First-principles data

Crystal  System  Method  Remark  Result
GaMe3 adsorbed on amorphous HfO2 with 6.7 OH per nm²  coverage 0.84 per nm², intact  HSE06-D3//r2SCAN+rVV10  not checked against measurements; one small patch, and a learned potential made the glass  E$_{ads}$ (negative for stable adsorption) -1.23 eV
octafluorocyclobutane adsorbed on Si(100)-(2×1), with one H on each dimer atom  coverage 0.85 per nm², intact  ωB97M-V//r2SCAN+rVV10  not checked against measurements  E$_{ads}$ (negative for stable adsorption) -0.34 eV
aniline adsorbed on bare α-quartz SiO2(0001), closed by siloxane bridges  coverage 0.70 per nm², intact  HSE06-D3//r2SCAN+rVV10  not checked against measurements  E$_{ads}$ (negative for stable adsorption) -0.59 eV
H2O adsorbed on Cu(100), with half a layer of Cl in fourfold hollows (c(2×2))  coverage 0.99 per nm², intact  r2SCAN+rVV10  not checked against measurements  E$_{ads}$ (negative for stable adsorption) -0.17 eV
MoOI on Mo(110) with 6.2 preadsorbed O atoms per nm²  1.12 nm² cell  rev-vdW-DF2  this method missed its lab check on clean surfaces; the layer rearranges into a higher form than its reference, and a lower one may exist  adsorption energy (negative values indicate binding) -5.55 eV; coverage-induced change in adsorption energy from the clean surface (positive if weaker) 1.02 eV
Ru(cymene)(chd) adsorbed on Ru(0001)  chd: 1,3-cyclohexadiene, cymene: p-cymene  optB88-vdW//rev-vdW-DF2  the same calculation in rev-vdW-DF2 missed its lab check  adsorption energy (negative values indicate binding) -1.76 eV; formation energy, ΔE$_{form}$, using solid Ru, CH$_4$ gas and H$_2$ gas as references 14.07 eV
SiH$_3$(NiPr$_2$) on F- and NH-terminated β-Si$_3$N$_4$(0001) (6.0 and 6.0 per nm², respectively)  coverage 0.67 per nm², intact  rev-vdW-DF2//r2SCAN+rVV10  not checked against measurements  E$_{ads}$ (negative for stable adsorption) -0.49 eV
N$_2$O on 1L h-BN, free-standing  coverage 0.74 per nm², intact  RPBE-D3//r2SCAN+rVV10  not checked against measurements  E$_{ads}$ (negative for stable adsorption) -0.15 eV
EtSH adsorbed on fluorinated bixbyite Y2O3(111), with 3.1 bridging F per nm²  coverage 0.52 per nm², intact  r2SCAN+rVV10  not checked against measurements; at best metastable, as a reacted form is lower in r2SCAN+rVV10  E$_{ads}$ (negative for stable adsorption) -1.01 eV
CH$_4$ adsorbate on the silicon-terminated (112) face of tetragonal-phase MoSi$_2$  -  rev-vdW-DF2  this method missed its lab check  adsorption energy (negative values indicate binding) -0.14 eV
N$_2$/W(110)  -  optB88-vdW//rev-vdW-DF2  the same calculation in rev-vdW-DF2 missed its lab check  adsorption energy (negative values indicate binding) -1.55 eV; ΔE$_{form}$ (ref. NH$_3$(g) and H$_2$(g)) 0.00 eV
CH3 adsorbed on Ir(111), with a quarter layer of O in fcc hollows (2×2)  coverage 0.98 per nm², intact  rev-vdW-DF2  not checked against measurements  E$_{ads}$ (negative for stable adsorption) -2.33 eV
HfCl4 adsorbed on fluorinated α-Al2O3(0001), with 5.1 terminal F and 5.1 bridging F per nm²  coverage 0.73 per nm², intact  ωB97M-V//r2SCAN+rVV10  not checked against measurements  E$_{ads}$ (negative for stable adsorption) -1.11 eV
EtSH adsorbed on bare AlN(10-10)  coverage 1.08 per nm², intact  r2SCAN+rVV10  not checked against measurements; at best metastable, as a reacted form is lower in r2SCAN+rVV10  E$_{ads}$ (negative for stable adsorption) -1.42 eV
HCN adsorbed on NiSi(111) exposing both Ni and Si atoms  -  r2SCAN+rVV10//rev-vdW-DF2  the same calculation in rev-vdW-DF2 missed its lab check  adsorption energy (negative values indicate binding) -2.41 eV; energy of formation from CH$_4$(g), NH$_3$(g) and H$_2$(g) 1.17 eV
CoCp(CO)2 adsorbed on fluorinated wurtzite ZnO(10-10), with 11.9 F per nm²  coverage 0.75 per nm², intact  r2SCAN+rVV10  not checked against measurements; the surface is metastable, as it has a lower form; a bond of the surface opens  E$_{ads}$ (negative for stable adsorption) -1.32 eV
Hf(NMe2)4 adsorbed on hydroxylated hexagonal La2O3(0001), with 10.0 OH per nm²  coverage 0.83 per nm², intact  r2SCAN+rVV10  not checked against measurements; one of several forms of this termination; the surface is metastable, as it has a lower form  E$_{ads}$ (negative for stable adsorption) -2.16 eV